DFT results

Compound & Case & Theory & Remark & Core-level Ru 3d5/2 binding-energy shift (relative to the substrate's own line) [eV] & Initial-state part of the Ru 3d5/2 shift (relative to the substrate's own line) [eV] & Final-state (screening) part of the Ru 3d5/2 shift (relative to the substrate's own line) [eV] \\
\hline
RuAl(110) (clean surface) & surface Ru atom (bonded to 6 Al and 4 Ru, and to N of the adsorbate; 0.2 Å above the adsorbate-free surface's top heavy atom) beside reacted Co(CO)3(NO) (split into C2CoNO3 (on Al and Ru) and CO (on Ru)), at a coverage of 1.00/nm² & r2SCAN ΔSCF on r2SCAN+rVV10 geometries & its lab check passed, but had no case like this; other products may be lower & 0.67 & 0.66 & 0.01 \\